Task: estimate the DFT (r2SCAN) result for the La–Ti complex (LaZr–TiHf) in ordered Hf₀.₅Zr₀.₅O₂ (Pc) (polar orthorhombic phase, Hf and Zr in alternate (001) planes, charge -1).
Answer: Bader charge of one O atom 0.9 Å from the defect center -1.23 e, Bader charge of one O atom 2.1 Å from the defect center -1.25 e, Bader charge of one O atom 2.2 Å from the defect center -1.30 e, Bader charge of one O atom 2.6 Å from the defect center -1.31 e, Bader charge of one O atom 2.7 Å from the defect center -1.29 e and Bader charge of one O atom 2.9 Å from the defect center -1.33 e

Q: What does DFT (r2SCAN) give for the Sn–Cu complex (Sn_Hf–Cuᵢ) in monoclinic HfO₂ (P2₁/c) (charge +1)?
A: The Bader charge of one O atom 1.7 Å from the defect center is -1.32 e, the O Bader charge averaged over 2 atoms located 1.9 Å from the center of the defect is -1.30 e, the Bader charge of one O atom 2.3 Å from the defect center is -1.34 e, the O Bader charge averaged over 2 atoms located 2.9 Å from the center of the defect is -1.29 e, the Bader charge of one O atom 3.0 Å from the defect center is -1.34 e and the Bader charge of one Hf atom 3.0 Å from the defect center is 2.64 e.

Task: estimate the DFT (r2SCAN) result for C on O's site next to Sr on Zr's site in monoclinic ZrO2 (P21/c) (charge +2, on the O site with 3 Zr at 2.05 to 2.16 Å, atom: O with 1 C at 1.31 Å, 2 Zr at 2.16 to 2.35 Å and 1 Sr at 2.40 Å, 1.3 Å from the defect).
Answer: ground-state q_Bader(O) -1.32 e and defect-induced change in the Bader charge on oxygen -0.02 e

Task: estimate the r2SCAN on r2SCAN+rVV10 geometries result for a surface O atom (bonded to H and 2 Al; donating an H bond to O; 2.5 Å below the adsorbate-free surface's top heavy atom) beside the adsorbed product of the step O-H* + TiCl4 → O-TiCl3* + HCl on amorphous Al₂O₃ with 7.2 OH groups/nm² (coverage 0.90 per nm²) (remark: one small patch, and a learned potential made the glass; the surface is metastable, as it has a lower form; the product may have lower forms).
Answer: ground-state partial charge on O from Bader analysis -1.57 e and q_Bader(O) with the core hole (hole charge included) -0.92 e

Q: What does r2SCAN on r2SCAN+rVV10 geometries give for an O atom (bonded to H and C) of intact adsorbed acetic acid on bare In0.5Ga0.5As(110) (coverage 0.69 per nm²) (remark: the alloy is an ordered stand-in; less sure, as electrons probably drifted into a level that the hole pulls down)?
A: The q_Bader(O) with the core hole (hole charge included) is -0.74 e and the adsorbate Bader electron gain in the core-hole state (overstates charge transfer) is 0.34.

Q: What does DFT (r2SCAN) give for the B–Y complex (BSi–YHf) in hafnon (HfO₄Si) (charge 0, atom: O with 1 B at 1.54 Å, 1 O at 1.54 Å, 1 Hf at 2.25 Å and 1 Y at 2.64 Å, 1.5 Å from the defect)?
A: The ground-state q_Bader(O) is -0.80 e.

Q: What does DFT (r2SCAN) give for the Ga–H complex (Ga_Ge–Hᵢ) in argutite (GeO₂) (charge 0)?
A: The O Bader charge averaged over 2 atoms located 2.7 Å from the center of the defect is -1.29 e, the Ge Bader charge averaged over 2 atoms located 2.8 Å from the center of the defect is 2.57 e, the Bader charge of one O atom 2.9 Å from the defect center is -1.30 e, the Bader charge of one O atom 3.0 Å from the defect center is -1.30 e, the Bader charge of one O atom 3.4 Å from the defect center is -1.29 e and the Bader charge of one Ge atom 3.7 Å from the defect center is 2.59 e.

Q: What does r2SCAN on r2SCAN+rVV10 geometries give for an O atom (in C12H14O3Y; bonded to O and C; one of 2 alike) of the adsorbed product of the step O-Y(MeCp)2* + O3 → O-Y(MeCp)(MeCpO3)* (earlier: Y(MeCp)3 binds at O-H and loses MeCp as MeCpH) on hydroxylated α-cristobalite SiO₂(101) (single silanols, 4.9 OH/nm²) (coverage 0.61 per nm²) (remark: the product may have lower forms)?
A: The ground-state partial charge on O from Bader analysis is -0.51 e and the CLS_max − CLS_min for O 1s over like atoms (initial state) is 0.11 eV.

Task: estimate the DFT (r2SCAN) result for Li on Mg's site next to interstitial H in MgO (Fm-3m) (charge 0).
Answer: Bader charge of one O atom 1.7 Å from the defect center -1.51 e, Bader charge of one O atom 2.0 Å from the defect center -1.64 e, O Bader charge averaged over 2 atoms located 2.2 Å from the center of the defect -1.66 e, Bader charge of one O atom 2.3 Å from the defect center -1.66 e, Bader charge of one O atom 2.7 Å from the defect center -1.65 e and Mg Bader charge averaged over 3 atoms located 2.7 Å from the center of the defect 1.67 e

Q: What does r2SCAN on r2SCAN+rVV10 geometries give for an O atom (bonded to H and C) of intact adsorbed EtCOOH on bare Ge(100), with buckled dimers (p(2×2)) (coverage 0.78 per nm²) (remark: less sure, as electrons probably drifted into a level that the hole pulls down)?
A: The q_Bader(O) with the core hole (hole charge included) is -0.75 e and the adsorbate Bader electron gain in the core-hole state (overstates charge transfer) is 0.41.

Q: What does r2SCAN on r2SCAN+rVV10 geometries give for a surface O atom (bonded to O and 3 La; 2.7 Å below the adsorbate-free surface's top heavy atom) beside reacted XeF2 (split into Xe (with no bond to the surface) and 2 × F (on La)) on hydroxylated (0001) slab of hexagonal La₂O₃ (OH coverage: 10.0 nm⁻²) (coverage 0.83 per nm²) (remark: one of several forms of this termination; the surface is metastable, as it has a lower form; other products may be lower; a little less sure, as it converged slowly)?
A: The q_Bader(O) with the core hole (hole charge included) is -0.42 e.

Q: What does DFT (r2SCAN) give for F on O's site next to Si on Y's site in cubic Y2O3 (Ia-3) (charge 0, on the Y site with 6 O at 2.25 to 2.33 Å)?
A: The Bader charge of one O atom 1.9 Å from the defect center is -1.59 e, the Bader charge of one O atom 2.1 Å from the defect center is -1.59 e, the Bader charge of one O atom 2.2 Å from the defect center is -1.59 e, the Bader charge of one O atom 2.7 Å from the defect center is -1.42 e, the Bader charge of one O atom 2.8 Å from the defect center is -1.43 e and the Bader charge of one Y atom 3.3 Å from the defect center is 2.22 e.

Q: What does DFT (r2SCAN) give for the Ge–In complex (GeGa–InGa) in beta-Ga₂O₃ (C2/m) (charge +1, on the Ga site with 4 O at 1.84 to 1.87 Å and the Ga site with 6 O at 1.94 to 2.07 Å)?
A: The O Bader charge averaged over 2 atoms located 3.0 Å from the center of the defect is -1.30 e, the Bader charge of one O atom 3.2 Å from the defect center is -1.29 e, the Bader charge of one O atom 3.3 Å from the defect center is -1.30 e, the Bader charge of one Ga atom 3.7 Å from the defect center is 2.00 e, the Bader charge of one O atom 3.7 Å from the defect center is -1.31 e and the Bader charge of one Ga atom 4.1 Å from the defect center is 1.91 e.

Q: What does r2SCAN on r2SCAN+rVV10 geometries give for an O atom (bonded to O, and to Si of the surface; one of 2 alike) of intact adsorbed O3 on pristine (101̄0) facet of β-phase Si₃N₄ (coverage 0.76 per nm²) (remark: a bond of the surface opens; less sure, as electrons probably drifted into a level that the hole pulls down)?
A: The q_Bader(O) with the core hole (hole charge included) is -0.45 e and the adsorbate Bader electron gain in the core-hole state (overstates charge transfer) is 0.35.